Calculated properties

single-layer In2S3 with an α-In2Se3-type structure, under -4% biaxial strain, homogeneous polarization switching with fixed lattice constants; r2SCAN+rVV10 (remark: not checked against measurements); switching barrier 4.75 meV per 5-atom cell
supported W_2 cluster on a single layer of MoTe2, most favorable stacked or standing-up configuration; r2SCAN+rVV10; smallest W-W separation within the cluster 2.19 angstrom; shortest distance to a surface Te atom 2.73 angstrom; sum of the Bader charges of the cluster atoms 0.26 e; sum of the Hirshfeld spin moments of the cluster atoms 1.0 μ_B; binding energy of the cluster to the surface, relative to the free cluster in the same frozen geometry (positive if bound) 1.96 eV
amorphous In-Ga oxide (In:Ga = 1:2), O atom (neighbours Ga at 1.83 Å (which has 4 O), Ga at 1.89 Å (3 O), Ga at 1.92 Å (5 O); 3.07 Å from the defect) at an O vacancy (charge +1; the missing O was bonded to 1 In and 3 Ga; nearest metals Ga at 1.8 Å, Ga at 1.8 Å, Ga at 2.3 Å, In at 2.8 Å and Ga at 3.1 Å); DFT-r2SCAN (remark: not checked against measurements; a learned potential made the glass; this form is never the stable one in HSE06); A_iso(¹⁷O) -45.5 MHz; principal ¹⁷O hyperfine coupling constant of smallest magnitude -36.3 MHz; ¹⁷O hyperfine coupling A_yy (intermediate-magnitude principal value) -36.7 MHz; principal ¹⁷O HFCC (largest in magnitude) -63.4 MHz
clean Co(0001), surface Co atom (bonded to 9 Co, and to 2 C and Ru of the adsorbate; level with the adsorbate-free surface's top heavy atom) beside the adsorbed product of the step Ru(dmbd)(CO)3 → Ru(dmbd)(CO)2* + CO* (dmbd = 2,3-dimethylbutadiene), adsorbate coverage of 1.19 per nm²; PBEsol ΔSCF on r2SCAN+rVV10 geometries (remark: its lab check passed, but had no case like this; the product may have lower forms; about the mean of a spin-split line); E_B(Co 2p3/2) − E_B(substrate Co 2p3/2) -0.07 eV
SiHMe3 adsorbed on bare AlN(10-10), coverage 1.08 per nm², reacted: split into SiC2H7 (on Al and N) and CH3 (on Al), 1 Si-C bond opened; ωB97M-V//r2SCAN+rVV10 (remark: not checked against measurements; other products may be lower); reaction energy for chemisorption from the gas, with reaction at the surface (negative = exothermic) -2.89 eV
IrAl [Pm-3m], cleavage on the (110) plane, cut between atomic planes 2.12 Å apart, with Ir and Al outermost on both sides; DFT-r2SCAN; rigid decohesion energy at an opening of 1.4 Å 3.431 J/m2; rigid decohesion energy at an opening of 1.9 Å 3.979 J/m2; rigid decohesion energy at an opening of 2.6 Å 4.276 J/m2; rigid decohesion energy at an opening of 3.6 Å 4.399 J/m2; ideal work of separation (rigid, fully separated) 4.432 J/m2
amorphous phase of InGaZnO4 (3 K/ps quench), O atom (bonded to 1 In and 2 Ga; 3.50 Å from the defect) at an O vacancy holding two H (charge 0; as two H on metals; the missing O was bonded to 1 In, 1 Ga and 2 Zn; nearest metals Ga at 1.9 Å, Zn at 2.2 Å, In at 2.4 Å, Zn at 2.5 Å and Ga at 3.5 Å); DFT-r2SCAN (remark: not checked against measurements; a learned potential made the glass; with the core hole its sign may differ); O 1s XPS binding energy shift (initial-state approximation) referenced to the mean of all O sites in the defect-free film 0.14 eV; defect-induced initial-state shift in the O 1s binding energy of the same atom 0.08 eV
Ge(100) 2×1 with both atoms of every dimer bearing one Cl, etch step (*Ge)GeCl3 + *Ge-Cl → *Ge-*Ge + GeCl4(g), where the two that stay were already bonded before the step (GeCl4 leaving, with a neighbour's Cl; once the site has reacted with 2 Cl2), in-plane supercell area: 1.28 nm2; r2SCAN+rVV10 (remark: not checked against measurements; includes the strain of a crowded layer); reaction energy to the adsorbed products, before desorption -0.20 eV
amorphous gallium zinc oxide with an atomic Ga:Zn ratio of 5:1, 12 O atoms (those within 4 Å of the defect) at an O vacancy (charge 0; the missing O was bonded to 2 Ga and 1 Zn; nearest metals Ga at 1.6 Å, Ga at 1.8 Å, Zn at 2.5 Å, Ga at 3.0 Å and Ga at 3.3 Å); DFT-r2SCAN (remark: not checked against measurements; a learned potential made the glass); initial-state ⟨E_B(defect) − E_B(no defect)⟩ for the O 1s level of the same atoms -0.05 eV
splitting of chemisorbed AlF2 into adsorbed AlF and a fluorine adatom on Al-terminated Al3Ti(110); harmonic transition-state theory on RPBE//rev-vdW-DF2; base-10 logarithm of the forward reaction rate constant in s⁻¹ at 200 °C 7.0; base-10 logarithm of the forward reaction rate constant in s⁻¹ at 300 °C 8.0; base-10 logarithm of the forward reaction rate constant in s⁻¹ at 400 °C 8.8; log₁₀(k_−1/s⁻¹), reverse step, per site with θ = 1 for each reacting adsorbate, T = 300 °C 12.0
Si(100) 2×1 with both atoms of every dimer bearing one H, etch step H2O2(g) → H2O (near the surface, with no covalent bond to it) + O (on the site's own Si and its neighbour Si), with the surface's Si-Si (the named bond) parted (the first reaction of H2O2 near the Si-Si dimer bond of (*O)(*Si)(*SiH)SiH; O inserted in one of its back bonds), in-plane supercell area: 1.18 nm2; transition-state theory on RPBE//r2SCAN+rVV10 (remark: r2SCAN+rVV10 missed its lab check on barriers; another bond may react more easily); log10 of the rate per empty site in s⁻¹ for gas-phase reactant at 1 Torr crossing the barrier at 25 °C -7.6; log10 of the rate per empty site in s⁻¹ for gas-phase reactant at 1 Torr crossing the barrier at 250 °C -3.4; log10 of the rate per empty site in s⁻¹ for gas-phase reactant at 1 Torr crossing the barrier at 600 °C -0.9
pristine Cu2O(111) surface, top Cu atom (originally bonded to 1 O) carrying 1 OCH3 (the surface has 1 H on its O atoms), in-plane supercell area: 1.24 nm2; r2SCAN+rVV10 (remark: its electronic state is in doubt); Bader charge on Cu 0.59 e; overall QTAIM (Bader) charge of the ligands -0.59 e; displacement of the Cu atom away from the surface 0.07 angstrom; length of the shortest bond between Cu and a surface atom 1.83 angstrom; number of bonds still linking the Cu atom to the surface 1
fluorinated monoclinic HfO2(-111), with 18.3 F per nm², reaction Hf(NMe2)* + 3 F* → Hf vacancy + HfF3(NMe2)(g) at a top Hf atom (originally bonded to already come out onto the surface, 6.3 Å from its site, and has 6 F), in a rebuilt form of the surface, 1.31 nm² cell; rev-vdW-DF2//r2SCAN+rVV10 (remark: not checked against measurements; the surface has many rebuilt forms, and lower ones may exist; the surface is metastable, as it has a lower form); energy change on desorption of the etch product 2.40 eV
aqueous species Si(C7H4O3)(OH)3⁻, trigonal bipyramidal, singlet, ligand bound by 1 carboxyl O and 1 phenolic O; ligand, in any protonation state: salicylate; B3LYP-D4/C-PCM with 12 explicit outer waters; mean bond length from Si to the ligand's phenolic O 1.699 Å; Si–O(ligand carboxyl) bond distance (mean) 1.820 angstrom; average Si–O(hydroxide) bond length 1.696 angstrom; number of solute–outer water hydrogen bonds with the solute as donor 2; count of accepted hydrogen bonds from outer-sphere water 5
ring-C6 adsorbed on Al/Sc-terminated Al3Sc(111), ring-C6: a ring of bare carbon atoms; rev-vdW-DF2; net Bader charge of the adsorbate -4.54 e; ΔΦ (after minus before adsorption) at one adsorbate per 1.16 nm² 0.36 eV; harmonic ν_max of the adsorbate 1174 cm-1
clean W(110), reaction Hf(NMe2)4 → C8H23HfN4* + H* (by C-H scission; Hf(NMe2)4 = tetrakis(dimethylamido)hafnium) at a full inhibitor layer of (diethylamino)trimethylsilane (bound by SiMe3(NEt2) → SiC7H18N* + ½ H2; 2.0 per nm²), supercell area 1.48 nm², p_gas = 10 Pa; transition-state theory on rev-vdW-DF2//r2SCAN+rVV10 (remark: not checked against measurements; an unconfirmed saddle; assumes that the H is carried off; its electronic state is in doubt; the inhibitors move aside, over an unknown barrier; with estimated vibrations); base-10 logarithm of the per-site net rate in s⁻¹ at 150 °C, assuming no competing reactions -15.2; base-10 logarithm of the per-site net rate in s⁻¹ at 250 °C, assuming no competing reactions -13.6; base-10 logarithm of the per-site net rate in s⁻¹ at 350 °C, assuming no competing reactions -12.5
otherwise H-terminated Si(110), reaction SiH2CH3* + H* → SiH2* + CH4(g) (elimination from an adsorbed fragment; the group's CH3 leaves with the other site's H) at two bonded surface atoms (Ge-SiH2CH3 and Ge-H), computational cell spanning 1.25 nm^2; HSE06-D3(BJ)//r2SCAN+rVV10 (remark: not checked against measurements; the path's product lies well above the lowest); reverse activation barrier E_a,r with respect to the adsorbed products 0.85 eV
the gas-phase dissociation tBu-dad⁺ → (CH3)3CNCH⁺ + (CH3)3CNCH, parent molecule: 1,4-di-tert-butyl-1,4-diazabutadiene; ωB97M-V//ωB97X-D3(BJ) (remark: not checked against measurements; the ion is at best metastable); fragmentation energy at 0 K 1.34 eV
CHCHCCH* → CHCHCC* + H* on Co/Si-terminated CoSi2(110); harmonic transition-state theory on optB88-vdW//rev-vdW-DF2 (remark: the same calculation in rev-vdW-DF2 missed its lab check on barriers); base-10 logarithm of the forward reaction rate constant in s⁻¹ at 200 °C -3.9; base-10 logarithm of the forward reaction rate constant in s⁻¹ at 300 °C -0.8; base-10 logarithm of the forward reaction rate constant in s⁻¹ at 400 °C 1.4; log₁₀(k_−1/s⁻¹), reverse step, per site with θ = 1 for each reacting adsorbate, T = 300 °C 7.0
zinc oxide ZnO, Ni_{i} defect, at the chemical-potential limit giving the lowest formation energy, Δμ(Ni) = 0 eV (elemental reference); r2SCAN with HSE06 band edges (remark: a lower state may be missing; not checked against measurements); formation energy in the +2 charge state with the Fermi level at the valence band maximum -1.20 eV; formation energy in the +1 charge state with the Fermi level at the valence band maximum 0.88 eV; formation energy in the 0 charge state with the Fermi level at the valence band maximum 3.20 eV; defect formation energy at mid-gap 1.34 eV
gas-phase dissociative ionization e⁻ + In(CH2Ph)Cl2 → In(CH2Ph)Cl⁺ + Cl + 2 e⁻; PBE0-D3(BJ)//ωB97X-D3(BJ) (remark: not checked against measurements); 0 K thermochemical threshold energy 10.48 eV
splitting of chemisorbed SiCl3F into adsorbed SiCl2F and a chlorine adatom on Si-terminated Mo3Si(110); harmonic transition-state theory on RPBE//rev-vdW-DF2 (remark: DFT didn't follow the whole path); log₁₀(k_−1/s⁻¹), reverse step, per site with θ = 1 for each reacting adsorbate, T = 300 °C 1.0; log10 of the reaction probability per incident gas molecule at 300 °C -11.9
amorphous Si4O5N2 network, one Ar atom, at the bottleneck of one simulation cell, within a ring of 6 Si, 3 N and 3 O, centered 2.01 Å from the nearest atom of the unperturbed glass, shortest contact Ar···O 2.62 Å; transition-state theory on r2SCAN+rVV10 (remark: not checked against measurements; a learned potential made the glass; uncertain by an order of magnitude or more; a real film may be far more permeable); log_10 of the 25 °C dilute-gas permeability through that cell, expressed in mol s⁻¹ m⁻¹ Pa⁻¹ -43.4; log_10 of the 200 °C dilute-gas permeability through that cell, expressed in mol s⁻¹ m⁻¹ Pa⁻¹ -32.5; log_10 of the 400 °C dilute-gas permeability through that cell, expressed in mol s⁻¹ m⁻¹ Pa⁻¹ -27.0; log_10 of the 900 °C dilute-gas permeability through that cell, expressed in mol s⁻¹ m⁻¹ Pa⁻¹ -21.4
substitutional Ge on the Se site in freestanding InSe monolayer; r2SCAN+rVV10 + spin-orbit coupling (remark: such values missed their lab check); acceptor ionization energy (0/−1) 1.47 eV; trap depth E_c − E_t (0/−1) 0.57 eV; CTL (0/-1) w.r.t. vacuum -4.77 eV; trap level E_t − E_v (−1/−2) 2.31 eV; trap depth E_c − E_t (−1/−2) -0.27 eV; CTL (-1/-2) w.r.t. vacuum -3.93 eV
interstitial O in amorphous In-Ga oxide (In:Ga = 2:1), at a site where it rests at charge 0 as a peroxide ion, with O bonded to Ga at 1.88 Å, In at 2.39 Å, and O bonded to Ga at 1.90 Å, In at 2.23 Å; HSE06 (relaxed in HSE06) (remark: a learned potential made the glass; not checked against measurements, and a related check on crystals missed; one site in one model); trap level E_t − E_v (0/−2) 1.42 eV
Sn5 cluster adsorbed on clean TiN(100), adsorption only, no surface reaction; DFT-PBEsol (remark: the same calculation in r2SCAN+rVV10 missed its lab check; a larger cell may hold a lower, longer shape); energy of the heaped or upright form less the flat-lying form 0.22 eV
SiO2 film on Si3N4, mean line of the regular Si atoms inside the amorphous SiO2 in a stack; HSE06 ΔSCF (remark: one small model of the interface; includes this model's interface dipole); E_B(Si 2p) with respect to the VBM of a-Si3N4, calibrated with a single experimental peak 101.99 eV
surface reaction CH2NCH_ads → CH2N_ads + CH_ads on tetragonal MoSi2(112), Si termination; optB88-vdW//rev-vdW-DF2 (remark: the same calculation in rev-vdW-DF2 missed its lab check; the surface itself rearranges); barrier height from the adsorbed reactant to the transition state 1.35 eV
O vacancy with added H near the interface of amorphous Al2O3 on β-Ga2O3(-201), 1.1 Å into the β-Ga2O3 from interface 1; DFT-r2SCAN (remark: one site in one model; not checked against measurements); binding energy E_b referenced to an isolated H atom, positive for a bound state, with the defect charge unchanged at +1 3.59 eV; binding energy (positive if bound) relative to a free H atom (Fermi level at mid-gap of β-Ga2O3) 3.23 eV; binding energy (positive if bound) relative to a free H atom (Fermi level at the CBM of β-Ga2O3) 1.72 eV
the gas-phase dissociation HC3N⁻ → NCC + CH⁻, parent molecule: cyanoacetylene; ωB97M-V//ωB97X-D3(BJ) (remark: not checked against measurements); fragmentation energy at 0 K 8.05 eV
capture of a free electron by vapor-phase TaCl4(OH) with dissociation to TaCl4⁻ + OH; ωB97M-V//ωB97X-D3(BJ) (remark: not checked against measurements; a ground state's spin is unsure); 0 K thermochemical threshold energy 2.36 eV
SiCl3* ⟶ SiCl2* + Cl* dissociation on the mixed Ru/Si-terminated (110) facet of RuSi (CsCl type); RPBE//rev-vdW-DF2 (remark: the saddle is mainly another motion than the bond's breaking); barrier height from the adsorbed reactant to the transition state 0.81 eV